r2SCAN+rVV10 predicts that BiMgCaI [R-3m] has a Mg quadrupolar coupling magnitude of 0.245 MHz, a highest NQR transition frequency for Mg of 0.074 MHz, a principal EFG component Vzz at the Bi site of 6.75 ×10²¹ V/m², an electric field gradient asymmetry η at the bismuth nucleus of 0.00, a Bi quadrupolar coupling magnitude of 68.9 MHz and a highest NQR transition frequency for Bi of 11.5 MHz.
r2SCAN+rVV10 predicts that Y2GeSb [Cmcm] has a Sb quadrupolar coupling magnitude of 15.3 MHz and a highest NQR transition frequency for Sb of 4.52 MHz.
r2SCAN predicts that Ca₄GeAs [P4/mmm] has a Ge quadrupolar coupling magnitude of 4.90 MHz, a highest NQR transition frequency for Ge of 0.817 MHz, a principal EFG component Vzz at the As site of -0.53 ×10²¹ V/m², an electric field gradient asymmetry η at the arsenic nucleus of 0.00, an As quadrupolar coupling magnitude of 4.02 MHz and a highest NQR transition frequency for As of 2.01 MHz.
r2SCAN+rVV10 gives InRbCs₂Cl₆ [Pmmn] a Rb quadrupolar coupling magnitude of 5.79 MHz, a highest NQR transition frequency for Rb of 3.34 MHz and a principal EFG component Vzz at the In site of 0.00 ×10²¹ V/m².
r2SCAN predicts that ZnZrHf [I4mm] has a Zr quadrupolar coupling magnitude of 2.27 MHz, a highest NQR transition frequency for Zr of 0.682 MHz, a principal EFG component Vzz at the Zn site of -1.12 ×10²¹ V/m², an electric field gradient asymmetry η at the zinc nucleus of 0.00, a Zn quadrupolar coupling magnitude of 3.30 MHz and a highest NQR transition frequency for Zn of 0.990 MHz.
r2SCAN+U gives VNbTaO₆ [P-31c] a Nb quadrupolar coupling magnitude of 12.6 MHz, a highest NQR transition frequency for Nb of 2.11 MHz, a principal EFG component Vzz at the V site of 0.122 ×10²¹ V/m², an electric field gradient asymmetry η at the vanadium nucleus of 0.60, a V quadrupolar coupling magnitude of 0.153 MHz and a highest NQR transition frequency for V of 0.032 MHz.
r2SCAN gives LaTa2Co9 [R-3m] a Ta quadrupolar coupling magnitude of 1002 MHz and a highest NQR transition frequency for Ta of 215 MHz.
r2SCAN predicts that Ni₇HfAs₂ [I4/mmm] has an As quadrupolar coupling magnitude of 18.4 MHz and a highest NQR transition frequency for As of 9.19 MHz.
r2SCAN predicts that In₂SrBaGe₂ [P-3m1] has a Sr quadrupolar coupling magnitude of 12.3 MHz, a highest NQR transition frequency for Sr of 2.06 MHz, a principal EFG component Vzz at the In site of 0.73 ×10²¹ V/m², an electric field gradient asymmetry η at the indium nucleus of 0.00, an In quadrupolar coupling magnitude of 13.6 MHz and a highest NQR transition frequency for In of 2.27 MHz.
r2SCAN+rVV10 gives TaKRb₂Se₄ [I-42m] a K quadrupolar coupling magnitude of 4.32 MHz, a highest NQR transition frequency for K of 2.16 MHz, a principal EFG component Vzz at the Ta site of -1.09 ×10²¹ V/m², an electric field gradient asymmetry η at the tantalum nucleus of 0.00, a Ta quadrupolar coupling magnitude of 83.4 MHz and a highest NQR transition frequency for Ta of 17.9 MHz.
r2SCAN predicts that La6NbO12 [R-3] has a Nb quadrupolar coupling magnitude of 65.7 MHz and a highest NQR transition frequency for Nb of 11.0 MHz.
r2SCAN predicts that brannerite-type magnesium metavanadate [C2/m] has a V quadrupolar coupling magnitude of 7.03 MHz and a highest NQR transition frequency for V of 1.49 MHz.